First-principles data

With r2SCAN meta-GGA, we obtain for Al<sub>5</sub>CuIrSr (Imm2) a density of states at the Fermi level of 0.27 per eV per atom.